Calculated properties

At the r2SCAN+rVV10 level, the band of the Hf-O stretch of OH bonded to Hf (the 3rd highest in wavenumber of 3 such; 2 modes per cell) at the reacting site after the step O-HfCl(OH)2* + H2O → O-Hf(OH)3* + HCl (earlier: HfCl4 binds at O-H and loses Cl as HCl, then H2O replaces the grafted group's Cl with OH, releasing HCl (twice)) on α-cristobalite SiO2(101) surface with 4.9 single silanol groups per nm² (1.6 nm² cell) (remark: the product may have lower forms) shows a mean length of the stretching bonds of 2.017 Å and a Cartesian force constant between the bond's two atoms (along the bond) of 15.1 eV/Å².
At the TASK on r2SCAN+rVV10 geometries level, a short-circuited TiN(111)/Al0.67Sc0.33N(0001)/TiN(111) capacitor with a wurtzite film and Ti-terminated electrodes (8 cation planes thick, ordered alloy with zigzag chains of the rarer cation, rock-salt TiN strained to fit the film, abrupt single-domain model, with Sc in place of all the outermost cations at its top interface, polarized away from the top interface) (remark: not checked against measurements; the electrode is strained by up to 5.6%; carriers spilled into the film in r2SCAN+rVV10, so barriers and fields reflect a pinned band edge, not the interface) shows a shift of the top interface's electron barrier from the stoichiometric interface's of -1.62 eV.
According to r²SCAN, an excess carbon atom in a-Ti42Si8N50 (mean over cells, at the most stable site) (remark: a most stable site has a host atom moved to another place, and a lower one may have been missed; a learned potential made the glass) has a coordination number of C of 6.
At the HSE06 level, S on O's site next to interstitial H in monoclinic HfO2 [P21/c] (charge 0, spin 1/2, on the O site with 3 Hf at a mean 2.08 Å, about C1 symmetry, nucleus: Hf with 6 O at 2.05 to 2.26 Å, 1 H at 2.36 Å and 1 S at 2.57 Å, 2.36 Å from the atom with the most spin) (remark: this charge is never the stable one) shows a net spin on the atom (in its Voronoi cell) of 0.000 electrons.
According to r2SCAN ΔSCF on r2SCAN+rVV10 geometries, a surface Ge atom (bonded to H and 3 Ge; 0.4 Å below the adsorbate-free surface's top heavy atom) beside the adsorbed product of the step MeOH → OMe* + H* (MeOH dissociates at a bond to H) on p(2×2) asymmetric-dimer reconstruction of clean Ge(100) (coverage 0.78 per nm²) (remark: a 3p hole stands in for the 3d one; the product may have lower forms) has a core-level Ge 3d5/2 binding energy (from the vacuum level of the adsorbate-free surface, calibrated to one measured line) of 33.84 eV, a core-level Ge 3d5/2 binding-energy shift (relative to the substrate's own line) of 0.04 eV, an initial-state part of the Ge 3d5/2 shift (relative to the substrate's own line) of -0.17 eV and a final-state (screening) part of the Ge 3d5/2 shift (relative to the substrate's own line) of 0.21 eV.
At the HSE06 (relaxed in HSE06) level, self-trapped holes (a peroxide at charge +2) in amorphous In-Ga oxide (In:Ga = 1:5) (mean over sites at the top of the valence band, Fermi level at the conduction band minimum, against the perfect film) (remark: a learned potential made the glass; not checked against measurements, and a related check on crystals missed) shows a formation energy (charge +2) of 4.28 eV and a formation energy (charge +1) of 2.36 eV.
According to HSE06 on r2SCAN geometries, an O atom (bonded to 2 Ga and 1 Zn; to 2 Ga and 2 Zn without the defect; 3.23 Å from the defect) at an O vacancy (charge +2; the missing O was bonded to 2 Ga and 2 Zn; nearest metals Zn at 2.1 Å, Ga at 2.5 Å, Zn at 2.5 Å, Ga at 3.3 Å and Ga at 3.3 Å) in In-Ga-Zn oxide (amorphous, 1:3:6 metal atomic ratio) (remark: such values missed their lab check; a learned potential made the glass; includes a lasting rearrangement of the glass) has a quadrupole coupling C_Q of ¹⁷O of 5.43 MHz.
According to r2SCAN-D4/SMD//B3LYP-D4, the Si-O bond-breaking step in wet etching of low-k SiCOH (modeled by the Si(CH3)(OH)2-OSiH3 cluster) by H3PO4 in water (1 further explicit water, etchant at 1 mol/L, associative path) (remark: this method missed its lab check) has a Gibbs energy of the reactant complex relative to the separated reactants (25 °C) of 8.5 kJ/mol, a Gibbs energy of the first transition state relative to the separated reactants (Si-O forms and H transfer, 25 °C) of 87.9 kJ/mol, a Gibbs energy of the intermediate relative to the separated reactants (adduct, 25 °C) of 61.6 kJ/mol, a Gibbs energy of the second transition state relative to the separated reactants (Si-O breaks, 25 °C) of 65.0 kJ/mol and a Gibbs energy of the product complex relative to the separated reactants (25 °C) of 11.8 kJ/mol.
At the RPBE//rev-vdW-DF2 level, the reaction HI* → H* + I* on Al-terminated D023-ZrAl3(110) shows an activation barrier from the adsorbed reactant of 0.01 eV and an energy of the transition state relative to the gas-phase reactant of -0.02 eV.
According to a mean-field microkinetic model on rev-vdW-DF2 (worse than guessing on published processes), thermal atomic layer deposition of W on W(110) from W(CH3)6 and O2, with W(CH3)6 dosed first (doses: 10 Pa for 2 s then 100 Pa for 10 s, with 5 s purges) (remark: this model missed its lab check; the growth of metal is probably false, as such processes give oxides; the model has no sink for the precursor's carbon, so any that stays limits growth; saturation is unsure, as dense layers rebuild the surface; self-limited growth) has a net W growth per cycle (200 °C) of 2.3 atoms/nm², a net W growth per cycle (300 °C) of 2.2 atoms/nm² and a net W growth per cycle (400 °C) of 2.4 atoms/nm².
At the r2SCAN+rVV10 level, the reaction HF(g) → F(surface) + 1/2 H2(g) on O-precovered Ir(111)-(2×2) (¼ ML, fcc hollows) after F uptake of 23.6 per nm² (1.02 nm² cell) (remark: this method missed its lab check; a rebuilt layer, which a real surface needn't reach) shows a mean reaction energy (from zero up to this coverage) of 0.70 eV.
At the RPBE//rev-vdW-DF2 level, (CH3)3CNH2 adsorbed on Mo(110) in the presence of 1.7 preadsorbed ethylbenzene molecules per nm² (1.75 nm² cell, PhEt: ethylbenzene) (remark: the same calculation in rev-vdW-DF2 missed its lab check on clean surfaces; the search may have missed a lower arrangement of the layer; the clean surface's cell may differ in width) shows a change in adsorption energy from the clean surface (positive if weaker) of 0.43 eV.